crystal & system & theory & remark & theoretical mean energy of the majority-spin Ce f level in the gap (above the valence band edge) [eV] & theoretical bottom of the majority-spin Ce f level in the gap (above the valence band edge) [eV] & theoretical top of the majority-spin Ce f level in the gap (above the valence band edge) [eV] & filling of the majority-spin Ce f level in the gap [%] & share on Ce of the majority-spin Ce f level in the gap [%] \\
\hline
ZnO (hexagonal, P63mc) with 2.78% Ce occupancy on the Zn site (1.2×10²¹ cm⁻³) & periodic array of neutral dopants, at the undoped r2SCAN lattice, site symmetry m, no spin-orbit coupling & HSE06 on r²SCAN geometries & not checked against measurements; another form is close in energy, and other methods may prefer it & 1.90 & 1.86 & 1.92 & 100 & 91 \\